Calculations on cadmium chloride (space group C2/m, no. 12) with PBE+D3(BJ) yield a length of lattice vector a of 6.682 Å, a b lattice parameter of 3.857 Å and a c-axis lattice parameter of 6.234 Å.